Simulation summary

The (110) surface of Ir2Co (I4/mmm) (9.4 Å film) was studied in PBEsol, where its computed energy gap equals 0.00 eV.